1. monoclinic Fr₂Na₃Br₅(010) [C2/m], 7.0 Å film: DFT (PBEsol) (remark: doubtful: the cell may not be fully relaxed) ionisation energy 5.22 eV
2. monoclinic PtNi₂ [C2/m], cobalt atom occupying a nickel lattice site (Co(Ni)) (next to 8 Ni and 4 Pt), 1 in 24: DFT (PBEsol) cell parameter a 8.087 angstrom, cell parameter along the b axis 3.663 angstrom, c 5.142 angstrom, average bond length at the dopant site (12 nearest neighbors) 2.552 angstrom, lattice volume change on a per-atom basis 0.072 %
3. monoclinic KSnFI₂ [P2₁/m], sheet, 1 layer: r2SCAN+rVV10 average electron effective mass 0.39 mₑ
4. monoclinic ordered Cd₀.₄Zn₀.₆S(010) [Cm], 3.9 Å film: DFT (PBEsol) ionisation energy 6.04 eV
5. LaZrNO2 [Pnma], C substituting for N, 1 in 8: DFT (PBEsol) ΔE_sub 4.17 eV
6. Ti5VC3 [Cmmm], neutral Ti vacancy (site 3 of 4), 36-atom cell, from the pure elements: PET-OMat-S (machine-learned potential) defect formation energy 4.56 eV
7. Co2PtNi2 [R-3m]: DFT (PBEsol) D(E) averaged from about 0.2 eV below to about 0.2 eV above EF 1.218 states/eV per atom, degree of spin polarisation around EF -72.95 %, VRH shear modulus G 116.4 GPa, aggregate Young's modulus Y (VRH) 300.3 GPa, second-order elastic constant C11 436.8 GPa, second-order elastic constant C12 165.9 GPa
8. rhombohedral BaAgZn₂ [R-3m]: MACE-MPA-0 (machine-learned potential) V/N 26.7 A^3/atom
9. trigonal Hf₆VSb₂ [P31m], neutral hafnium antisite on the antimony site (Hf(Sb)), 27-atom cell: r2SCAN meta-GGA mean outward NN displacement Δr around the defect -0.005 angstrom, largest atomic shift in the host crystal 0.225 angstrom
10. tetragonal ZrCr₂Al₄ [I4/mmm], neutral aluminum antisite on the chromium site (Al(Cr)), 28-atom cell, from the pure elements: PET-OMat-S (machine-learned potential) defect formation energy 0.09 eV
11. B-vanadium(V) oxide [C2/c], platinum atom occupying a vanadium lattice site (Pt(V)), 25% Pt: HSE06 hybrid DFT (remark: doubtful) calculated largest Eg near the Fermi energy 1.092 eV; vs experimental value: undoped V2O5 (Pmmn): band gap = 2.17 eV
12. cubic Ba₂LaFeO₆ [Fm-3m]: r2SCAN meta-GGA highest spin magnetic moment among all atomic sites 2.647 Bohr magnetons
13. CaCuSn [P-62m], (10-10) surface, 12.7 Å film: PET-OMAD-S (machine-learned potential) surface energy σ 0.85 J/m^2
14. tetragonal Zr₄NO(110) [I4₁md], 5.4 Å film: DFT (PBEsol) mean nearest-neighbour (NN) spacing 2.154 angstrom, distance between the top and bottom atomic planes of the slab 4.111 angstrom, shortest nearest-neighbor distance 2.089 angstrom
15. orthorhombic Ca₃Nb₃Ir₆Al₂Zn [F222]: DFT-LDA (remark: doubtful: it includes the strain energy of another functional's geometry) alloy formation enthalpy from the I-4m2 parent compounds CaNbIr₂Al and CaNbIr₂Zn -4.712 meV atom⁻¹
16. cubic Nb₆IrAu [Pm-3]: DFT-LDA D(E) averaged from about 0.4 eV below to about 0.4 eV above EF 0.936 states/eV per atom
17. cubic Mg₄Nb₄Fe₃RuNi₄ [P-43m]: BEEF-vdW V/N 14.3 A^3/atom
18. monoclinic CaCdFe₂Ge₄O₁₂ [C2]: PET-OMat-S (machine-learned potential) V/N 12.7 A^3/atom
19. orthorhombic Zr₂CoSi(010) [Pmc2₁], 5.3 Å film: DFT (PBEsol) vacuum work function 4.34 eV
20. monoclinic Sr₃AlGaAs₄ [C2]: PET-OMAD-S+D3(BJ) (machine-learned potential) B0 50 GPa
21. trigonal Cd₅ZnS₅Te [P3m1], thallium atom occupying a cadmium lattice site (Tl(Cd)) (site 3 of 5), 1 in 20: BEEF-vdW (remark: doubtful: it includes the strain energy of another functional's geometry) ΔE_sub 1.47 eV
22. orthorhombic SrCaMgPAs [Cmc2₁], silicon atom occupying a phosphorus lattice site (Si(P)), 1 in 6: AM05 (remark: doubtful: the moment doesn't fit the electron count, so bands are partly filled on this k-mesh) net μ_spin per cell 0.832 Bohr magnetons, highest spin magnetic moment among all atomic sites 0.127 Bohr magnetons
23. orthorhombic ordered InTe₀.₂₅S₀.₇₅ [Fmm2]: r2SCAN meta-GGA (remark: doubtful: the cell and its end members may not have kept one structure) alloy formation enthalpy from the I4/mcm parent compounds InTe and InS 24.50 meV atom⁻¹
24. cubic Sc₃TiN₄ [Pm-3m], cadmium atom occupying a scandium lattice site (Cd(Sc)), 8.33% Cd: r2SCAN meta-GGA D(E) averaged from about 0.4 eV below to about 0.4 eV above EF 0.170 states/eV per atom